Simulation summary

compound  space group  system  theory  elastic strain energy [meV/atom]  mean in-plane stress σ<sub>∥</sub> (positive = tensile) [GPa]
BN  F-43m  +2% biaxial strain in the (001) plane, other dimensions held  PBE  13.31  17.46